Task: estimate the DFT-HSE06 result for a (001) film of Mg3PtPd (about 9 Å thick ({110} on the underlying tetragonal axes), with Ag for the outermost Mg).
Answer: WF 4.46 eV